{"formula": "Mo(110) (clean surface)", "case": "HfCl4 adsorbed on a full inhibitor layer of butylphosphonic acid (bound by BuPO3H2 → PC4H10O3* + ½ H2; 5.9 per nm²), less one molecule per cell,, 1.54 nm² supercell", "xc": "r2SCAN+rVV10", "remark": "the reference layer relaxed to a lower form", "shortest distance from the molecule's Hf to an inhibitor's H [Å]": 3.14, "height of the precursor's Hf above the undisturbed layer's top heavy atom [Å]": 2.6, "net Bader charge of the adsorbed molecule [e]": -0.10}
{"formula": "Ru", "sg": "P63/mmc", "case": "bound vacancy–nitrogen pair, nearest neighbors of N: 3 Ru", "xc": "r²SCAN", "remark": "rough, from a coarse k-mesh", "relaxation volume [Å³]": 0.1}
{"formula": "amorphous Al2O3 between TiN(001) electrodes with 5.2 more O per nm²", "case": "Ti atom (bonded to 6 O at 1.89 to 2.21 Å and 1 N at 2.16 Å; bonded to the added O; 2.0 Å into the amorphous Al2O3 from the electrode's outer plane) at interstitial O (2.1 Å into the amorphous Al2O3 from the electrode's outer plane) in a stack", "xc": "r2SCAN ΔSCF", "remark": "atoms' shifts narrowly missed their lab check; one small model of the interface; the stack has a lower, rebuilt form; includes a wider rearrangement of the stack; atoms move off their sites; a final state screened by an electron from the metal, up to 1 eV under the poorly screened one", "core-level Ti 2p3/2 binding energy (from the Fermi level, calibrated to one measured line) [eV]": 456.64, "core-level Ti 2p binding-energy shift (relative to the mean line inside the electrode without the defect) [eV]": 1.61}
{"formula": "zinc-blende BP", "sg": "F-43m", "case": "Ge on B's site, charge +1, no free-carrier scattering, 1e20 defects/cm³", "xc": "PBEsol (partly with r2SCAN force constants) + T-matrix and Boltzmann transport", "remark": "the same calculation in r2SCAN missed its lab check on dopants that give free carriers; from a small supercell, whose images affect the defect strongly", "mean phonon-defect scattering rate from the force-constant change alone (1.5 THz) [ns⁻¹]": 0.013, "mean phonon-defect scattering rate from the force-constant change alone (2 THz) [ns⁻¹]": 0.043, "mean phonon-defect scattering rate from the force-constant change alone (3 THz) [ns⁻¹]": 0.25, "mean phonon-defect scattering rate from the force-constant change alone (4 THz) [ns⁻¹]": 0.97, "mean phonon-defect scattering rate from the force-constant change alone (6 THz) [ns⁻¹]": 16, "mean phonon-defect scattering rate from the force-constant change alone (8 THz) [ns⁻¹]": 73}